Calculated properties

| Formula | Theory | Remark | dTS(Ni-Cl), breaking bond [Å] | Al–Cl distance in the transition state, forming bond [Å] | Rigid-slab imaginary frequency at the first-order saddle point, given as a positive number [cm^-1] | q_ads(TS), net Bader charge [e] |
|---|---|---|---|---|---|---|
| reaction Al(C₂H₅)₃* + NiCl₂* → Al(C₂H₅)₃Cl* + NiCl* on the Al-terminated Ni₂Al₃(10-11) surface | rev-vdW-DF2 | a reactant or product has no intact minimum; further bonds break past the saddle | 3.00 | 3.99 | 59 | -3.29 |